crystal  symmetry  theory  remark  result  expt.
Cd2Ge2AsP3  C2  r2SCAN meta-GGA  signs depend on the cell's orientation  piezoelectric modulus d14 -2.2 pC/N; piezoelectric modulus d16 0.0 pC/N; piezoelectric modulus d21 -0.9 pC/N; piezoelectric modulus d22 -0.3 pC/N; piezoelectric modulus d23 1.4 pC/N; piezoelectric modulus d25 0.6 pC/N  -
GaMnGd3S7  P63  r²SCAN and HSE06  signs depend on the cell's orientation  piezoelectric modulus d14 0.2 pC/N; piezoelectric modulus d15 1.3 pC/N; piezoelectric modulus d31 5.7 pC/N; piezoelectric modulus d33 -19.0 pC/N  -
TaCu3Te2S2  Cmm2  r2SCAN meta-GGA  signs depend on the cell's orientation  piezoelectric modulus d15 4.9 pC/N; piezoelectric modulus d24 -7.5 pC/N; piezoelectric modulus d31 0.4 pC/N; piezoelectric modulus d32 -2.6 pC/N; piezoelectric modulus d33 0.1 pC/N  -
ZnCa2Sb2  Cmc21  r²SCAN+rVV10 and r²SCAN  signs depend on the cell's orientation  piezoelectric modulus d15 -0.9 pC/N; piezoelectric modulus d24 -10.5 pC/N; piezoelectric modulus d31 -12.1 pC/N; piezoelectric modulus d32 -24.9 pC/N; piezoelectric modulus d33 65.7 pC/N  -
ZnAl2Te2Se2  P1  r²SCAN+rVV10 and r²SCAN  signs depend on the cell's orientation  piezoelectric modulus d21 0.0 pC/N; piezoelectric modulus d22 -0.2 pC/N; piezoelectric modulus d23 -0.2 pC/N; piezoelectric modulus d24 0.4 pC/N; piezoelectric modulus d25 2.1 pC/N; piezoelectric modulus d26 -0.1 pC/N  -
BaCl2O6  Fdd2  r2SCAN meta-GGA  signs depend on the cell's orientation  piezoelectric modulus d15 -17.8 pC/N; piezoelectric modulus d24 1.1 pC/N; piezoelectric modulus d31 5.7 pC/N; piezoelectric modulus d32 -1.6 pC/N; piezoelectric modulus d33 -4.2 pC/N  -
InGeAsS  P3m1  r²SCAN+rVV10 and r²SCAN  signs depend on the cell's orientation  piezoelectric modulus d15 -2.6 pC/N; piezoelectric modulus d22 0.1 pC/N; piezoelectric modulus d31 1.0 pC/N; piezoelectric modulus d33 -8.3 pC/N  -
Nb2Bi2SrO9  Cmc21  r2SCAN meta-GGA  signs depend on the cell's orientation  piezoelectric modulus d15 26.5 pC/N; piezoelectric modulus d24 115 pC/N; piezoelectric modulus d31 -4.5 pC/N; piezoelectric modulus d32 13.1 pC/N; piezoelectric modulus d33 30.4 pC/N  -
CuAgF6  P312  r²SCAN and HSE06  signs depend on the cell's orientation  piezoelectric modulus d14 0.3 pC/N; piezoelectric modulus d22 -0.9 pC/N  -
LaSrPS  R3m  r²SCAN+rVV10 and r²SCAN  signs depend on the cell's orientation  piezoelectric modulus d15 -4.1 pC/N; piezoelectric modulus d22 1.3 pC/N; piezoelectric modulus d31 -0.1 pC/N; piezoelectric modulus d33 0.1 pC/N  -
Ga7S10  R32  r2SCAN meta-GGA  signs depend on the cell's orientation  piezoelectric modulus d11 -1.4 pC/N; piezoelectric modulus d14 2.1 pC/N  -
ZnGeAsP  Cc  r2SCAN meta-GGA  signs depend on the cell's orientation  piezoelectric modulus d11 -0.5 pC/N; piezoelectric modulus d12 -0.1 pC/N; piezoelectric modulus d13 0.0 pC/N; piezoelectric modulus d15 1.2 pC/N; piezoelectric modulus d24 -1.1 pC/N; piezoelectric modulus d26 0.8 pC/N  -
TiBa2Si2O8  P4bm  r2SCAN meta-GGA  signs depend on the cell's orientation  piezoelectric modulus d15 43.9 pC/N; piezoelectric modulus d31 -1.0 pC/N; piezoelectric modulus d33 7.5 pC/N  piezoelectric coefficient d15 17.5 pC/N (fresnoite, single crystal), piezoelectric coefficient d31 5.1 pC/N (fresnoite, tetragonal, single crystal), piezoelectric coefficient d33 12 pC/N (fresnoite, tetragonal, single crystal)
FeW3(PO4)6  P1  r²SCAN+U and HSE06  signs depend on the cell's orientation  piezoelectric modulus d11 0.4 pC/N; piezoelectric modulus d12 -0.9 pC/N; piezoelectric modulus d13 -1.3 pC/N; piezoelectric modulus d14 0.3 pC/N; piezoelectric modulus d15 4.2 pC/N; piezoelectric modulus d16 -1.9 pC/N  -
AlCu2YSr2O7  Ima2  r²SCAN and HSE06  signs depend on the cell's orientation  piezoelectric modulus d15 3.3 pC/N; piezoelectric modulus d24 0.7 pC/N; piezoelectric modulus d31 2.7 pC/N; piezoelectric modulus d32 -0.2 pC/N; piezoelectric modulus d33 -2.8 pC/N  -
As2Te2O9  Cc  r2SCAN meta-GGA  signs depend on the cell's orientation  piezoelectric modulus d31 -0.1 pC/N; piezoelectric modulus d32 -6.8 pC/N; piezoelectric modulus d33 9.5 pC/N; piezoelectric modulus d35 -4.7 pC/N  -